Simulation summary

Task: estimate the hybrid DFT (HSE06) result for AuNi2IO6 (R3, No. 146).
Answer: largest spin moment on one atom 1.784 μB

Q: What does DFT (r2SCAN) give for Mn2NiZnC (P4/mmm) (spins parallel)?
A: The largest spin moment on one atom is 3.409 μB.

Q: What does hybrid DFT (HSE06) give for antifluorite K2ReCl6 (Fm-3m, No. 225) (uniaxial strain ε = -1.5% along [001]) (remark: not the ground state)?
A: The largest spin moment on one atom is 2.612 μB, the energy relative to the unstrained cell is 0.333 meV/atom and the uniaxial stress, positive in tension is -0.217 GPa.
Measurements on unstrained K2ReCl6 (Fm-3m) find an ordered moment of 2.6 μB (for Re, neutron diffraction).

Q: What does HISS give for TiVO4 (Pmn2_1, No. 31) (with the lattice vectors of VWO4)?
A: The largest spin moment on one atom is 0.882 μB.

Task: estimate the DFT (LDA) result for C4H12Br4CuN2 (C2/c, No. 15) (at 6 gigapascals).
Answer: largest spin moment on one atom 0.392 μB

Task: estimate the hybrid DFT (HSE06) result for Y3CoGaS7 (P63) (spins ferromagnetic).
Answer: largest spin moment on one atom 2.537 μB

Task: estimate the DFT-PBEsol result for V2Si2O7 (Fd-3m).
Answer: largest spin moment on one atom 1.896 μB

Q: What does DFT-PBEsol give for CrGaF6 (R-3, No. 148) (with the lattice vectors of CrAlF6)?
A: The largest spin moment on one atom is 2.793 μB, the magnetocrystalline anisotropy (positive for an easy axis) is 0.001 meV/atom, the magnetocrystalline anisotropy per volume (positive for an easy axis) is 0.021 MJ/m³ and the orbital moment of the most magnetic element is -0.040 μB.

Q: What does HSEsol give for CrPd5Te (P4/mmm, No. 123)?
A: The largest spin moment on one atom is 3.794 μB.

Task: estimate the N12-SX result for BaYFeNiO5 (P4mm, No. 99) (remark: doubtful).
Answer: largest spin moment on one atom 3.975 μB

Task: estimate the DFT-PBEsol result for BaMn2F6 (P-31m).
Answer: largest spin moment on one atom 4.549 μB

Task: estimate the HSE12s result for Mo2CrPtN (P4/mmm, No. 123) (remark: doubtful).
Answer: largest spin moment on one atom 3.103 μB

Q: What does hybrid DFT (HSE06) give for TiReS4 (P-3m1, No. 164) (at 1 gigapascals)?
A: The largest spin moment on one atom is 0.849 μB.

Task: estimate the DFT (LDA) result for Mn3Si4 (I4/mmm, No. 139) (ferromagnetically ordered) (remark: doubtful).
Answer: largest spin moment on one atom 0.000 μB

Task: estimate the PBEsol+SOC result for CoPtBr6 (C2/m, No. 12) (AFM, alternating (110) planes).
Answer: largest spin moment on one atom 2.359 μB and largest orbital moment on one atom, in size 0.214 μB

Q: What does rev-vdW-DF2 give for CuF3 (C2/m, No. 12) (shear strain of +4.5% between the [010] and [001] directions)?
A: The largest spin moment on one atom is 1.029 μB, the median energy of the optical transitions is 2.708 eV, the energy relative to the unstrained cell is 0.741 meV/atom and the shear stress is 0.411 GPa.

Task: estimate the AM05 result for MgMn2Hg2Te5 (Cm, No. 8) (AFM, alternating (010) planes).
Answer: largest spin moment on one atom 4.543 μB

Q: What does hybrid DFT (HSE06) give for CaCoS2O8 (C2/m, No. 12) (uniaxial strain ε = -1% along [100])?
A: The largest spin moment on one atom is 2.769 μB, the energy relative to the unstrained cell is 0.455 meV/atom and the uniaxial stress, positive in tension is -0.782 GPa.

Task: estimate the GAM result for Eu2H3Cl (P-3m1, No. 164) (ε_biax = +2.4% in the (0001) plane).
Answer: largest spin moment on one atom 6.764 μB, energy relative to the unstrained cell 4.769 meV/atom and mean in-plane stress, positive in tension 2.001 GPa

Task: estimate the DFT (r2SCAN) result for Mn2HfTeO8 (Cmmm, No. 65) (AFM, alternating (001) planes).
Answer: largest spin moment on one atom 3.704 μB and energy relative to the ferromagnetic start -50.46 meV per Mn atom

Task: estimate the DFT-PBEsol result for cubic perovskite TlNiF3 (Pm-3m).
Answer: largest spin moment on one atom 1.554 μB

Q: What does HSE12s give for Mn3IrRhSe8 (Cm) (at 4 GPa) (remark: not the ground state)?
A: The largest spin moment on one atom is 4.299 μB.

Task: estimate the hybrid DFT (HSE06) result for GaCoF6 (R-3) (+0.75% uniaxial strain along [0001]).
Answer: largest spin moment on one atom 3.344 μB

Task: estimate the hybrid DFT (HSE06) result for Rb2MnBr4 (I4/mmm) (remark: not the ground state).
Answer: largest spin moment on one atom 4.561 μB